DFT results

[r²SCAN with HSE06 band edges] cubic SrTiO3 [Pm-3m], interstitial O (remark: further charges may be stable; The perfect crystal gains by a distortion that a defect or a carrier set off in another calculation, so it is probably unstable at 0 K, and these numbers are for the undistorted form): emission FWHM at 300 K for hole capture in charge state -2 = 0.62 eV
[HSE06] Ba2ZnS3 [Pnma], (001) surface, ending in Zn over S, from the bulk band edges: E_vac − E_VBM = 5.92 eV
[r2SCAN] IrSc2O6(100) slab [P4_2/mnm], O termination above 2 O: mean tensile surface stress (τ_11 + τ_22)/2 = 0.4 N/m
[r2SCAN] AlCr4B6 MAB phase(010) slab, Al termination above Cr and, on the other side, Cr termination above B: average surface energy of the two slab faces = 2.35 J/m², mean direction-averaged surface stress (tensile positive) = 0.6 N/m